Within PET-OMat-S (machine-learned potential), Li replacing Pd (Li_Pd) (site 3 of 7) in Pd₁₃Cu₃ in Amm2 (substituted fraction x = 1/26) is found to have a ΔE_sub of -0.98 eV. Within PBEsol+DMFT, Rb₂MnI₆ in Fm-3m is found to have a largest persistent d-electron local moment in the paramagnet of 3.761 Bohr magnetons and an instantaneous d-shell moment (maximum over sites) of 3.927 Bohr magnetons. The neutral Se vacancy (V_Se) (site 4 of 4) in a sheet of ordered Hf₀.₇₅Ti₀.₂₅Se₂ (periodic cell with 36 atoms) was studied in r2SCAN, where its electron work function equals 4.93 eV. Within PET-OMat-S (machine-learned potential), the neutral Si vacancy (V_Si) (site 2 of 3) in Sr₂Pt₃AuSi₄ in P-4m2 (40-atom supercell, referenced to the pure elements) is found to have an E_f of 1.21 eV. Within EV93, In₂F₃(010) in C2/m (6.5 Å thick) is found to have an ionisation energy of 4.64 eV. Ca₂MgO₃(010) in Immm (11.6 Å thick) was studied in r2SCAN, where its calculated electronic band gap equals 3.54 eV. Ag2ZnIn2S5 in Cm was studied in HSE06, where its calculated min. direct gap equals 1.285 eV. Within SevenNet-l3i5 (machine-learned potential), BaMgAg(100) in P4/nmm (11.7 Å thick) is found to have an E_surf of 0.34 J m⁻². VWAsP(010) in Pmn2₁ (5.7 Å thick) was studied in r2SCAN, where its E_surf equals 2.17 J m⁻². A neutral C interstitial (Cᵢ) in YSc₃C₂S₂ in P3m1 (32-atom supercell, referenced to the pure elements) was studied in SevenNet-0+D3(BJ) (machine-learned potential), where its E_f equals 1.01 eV. Within r2SCAN, a neutral Mg-on-Al antisite (Mg_Al) (site 1 of 4) in Mg₃LaAl₈ in P3 (periodic cell with 36 atoms) is found to have an average outward displacement of the defect's nearest neighbors of 0.053 angstrom and a maximum displacement of a host atom from its unrelaxed position of 0.093 angstrom. Within r2SCAN, LaScTiIr₂ in I-4m2 is found to have a unit cell dimension a of 4.291 angstrom and a unit-cell parameter c of 11.40 angstrom.